First-principles data

formula  system  theory  remark  initial-state O 1s binding-energy shift (relative to its element's mean in the defect-free film) [eV]  initial-state O 1s binding-energy shift (relative to the same atom without the defect) [eV]
amorphous InGaZnO4 of low density (4.75 g/cm³)  O atom (neighbours Zn at 1.92 Å (which has 4 O), In at 2.01 Å (5 O), In at 2.19 Å (2 O); 3.15 Å from the defect) at an O vacancy holding one H (charge -1; as H on metal; the missing O was bonded to 2 In and 1 Ga; nearest metals Ga at 1.9 Å, In at 2.0 Å, In at 3.1 Å, Zn at 3.1 Å and In at 3.8 Å)  r2SCAN meta-GGA  not checked against measurements; a learned potential made the glass; it may ionize in a larger cell; metals trap two of the electrons, and in HSE06 such forms are almost never as stable as charge +1; without the cell's charged background, about 0.2 eV higher per unit of positive charge; with the core hole its sign may differ  -0.77  -0.83